Calculated properties

Ca2Mn2Ge2N [C2/m] was studied in DFT-r2SCAN, where its EFG Vzz (Ca) equals -0.99 ×10²¹ V/m², its asymmetry parameter of the electric field gradient at Ca equals 0.74, its magnitude of the Ca quadrupole coupling constant equals 0.977 MHz, its highest-frequency Ca NQR line equals 0.197 MHz, its EFG Vzz (Mn) equals -5.99 ×10²¹ V/m² and its asymmetry parameter of the electric field gradient at Mn equals 0.81.